Simulation summary

substitutional W at the Ru site 2.1 Å below the Al/Ru-terminated RuAl(110) surface by RPBE on rescaled rev-vdW-DF2 geometries (remark: the same calculation in rev-vdW-DF2 missed its lab check on pure metals) → substitution energy (W taken from solid W, Ru returned to solid Ru) 0.40 eV, segregation energy (from the like site 4.2 Å deep, negative if this site is favored) -0.86 eV